r2SCAN+rVV10 run on trigonal Mo₃S₂Se₂Te₂ in P3m1 (remark: doubtful: it includes the strain energy of another functional's geometry) finished: formation energy from the elements = -0.64 eV/atom